At the GGA-PBEsol level, the Cd4ZnSeTe4(100) surface (#119) (9.0 Å thin film) shows a surface energy of 0.28 J m-2.

According to GGA-PBEsol, the WInO4(010) surface (#65) (14.1 Å thin film) has a surface energy of 0.68 J m-2.

According to GGA-PBEsol, the MgTl2SiSe4(100) surface (#121) (11.9 Å thin film) has a surface energy of 0.19 J m-2.

At the HSE level, the Sc2Se2Te(100) surface (#71) (7.8 Å thin film) shows a surface energy of 0.78 J m-2.

At the LDA level, the LaTlSeTe(11-20) surface (#160) (6.7 Å thin film) (remark: doubtful: it includes the strain energy of another functional's geometry) shows a surface energy of 0.66 J m-2.

According to PET-OMat-S (machine-learned potential), the Co5Pd2(001) surface (#12) (15.1 Å thin film) has a surface energy of 1.72 J m-2.

At the PET-OMAD-S (machine-learned potential) level, the SrAg4(100) surface (#139) (8.6 Å thin film) shows a surface energy of 0.77 J m-2.

At the BEEF-vdW level, the BaAu2VSe4(001) surface (#23) (8.3 Å thin film) (remark: doubtful: it includes the strain energy of another functional's geometry) shows a surface energy of 0.24 J m-2.

At the r2SCAN+D3(BJ)-ATM+SOC level, the (101) surface of PdAuAl4 (P4/mmm) (3.4 Å film) (remark: doubtful: it includes the strain energy of another functional's geometry) shows a surface energy of 1.19 J m-2.

According to LDA, the (010) surface of CoSn4 (Ccce) (5.7 Å film) (remark: doubtful: it includes the strain energy of another functional's geometry) has a surface energy of 0.70 J m-2.

According to WC, the Pt4NiAu(101) surface (#123) (10.7 Å thin film) (remark: doubtful: it includes the strain energy of another functional's geometry) has a surface energy of 2.23 J m-2.

According to GGA-PBEsol, the NbCrGaC(11-20) surface (#186) (7.5 Å thin film) has a surface energy of 2.65 J m-2.